DFT (PBEsol) gives Br substituting for O (5-fold site) in LaVO3 (Pnma) (1 in 24) (remark: not the ground state) a density of states within about 0.4 eV of the Fermi level of 0.470 states/eV per atom, a spin polarisation near the Fermi level of 86.16 %, a net spin moment of the cell of 16.97 μB and a largest spin moment on one atom of 1.622 μB.
DFT (PBEsol) predicts that a neutral iridium-site vacancy (6-fold site) in hexagonal Laves phase MgIr₂ (Ir-rich limit, 36-atom supercell) has a formation energy of 2.52 eV.
SevenNet-0 (machine-learned potential) gives O3 Ru1 V1 (P-1) a lowest optical phonon at the zone centre (negative if imaginary) of 124.5 cm⁻¹.
DFT (r2SCAN) predicts that Ag1 Pt2 Sc4 Zn1 (R-3m) has a formation energy of -0.87 eV/atom.